| compound | symmetry | case | functional | remark | CBM effective mass [mₑ] |
|---|---|---|---|---|---|
| CaMgPH | R-3m | -1% biaxial strain in the (0001) plane | HLE17 | - | 0.60 |
| NaAuH<sub>2</sub>S<sub>2</sub> | Pm, no. 6 | - | r2SCAN | - | 0.27 |
| C9H6AuClN3PS3 | P-1 | - | LDA | doubtful | 6.05 |
| Pb7S2Se2Te3 | R-3m | - | optB88-vdW | doubtful | 0.14 |